DFT results

With PBEsol+DMFT, we obtain for chromium nickel selenide (Cr5NiSe8) (P2/m) a max. long-lived d moment (PM state) of 3.611 Bohr magnetons and a largest instantaneous d-shell magnetic moment of 3.795 Bohr magnetons. Calculations on Cl2 Cs2 F4 Hf1 (C2/m) with PBEsol yield a mean atomic volume of 24.6 Å³ per atom. With OFR2, we obtain for Br1 Cs2 I3 Sn1 (I4mm) a theoretical band gap E_g of 1.05 eV. Calculations on La2Fe2SiGe3 (P-1) with PET-OMat-S (machine-learned potential) yield a bulk modulus K of 84 GPa.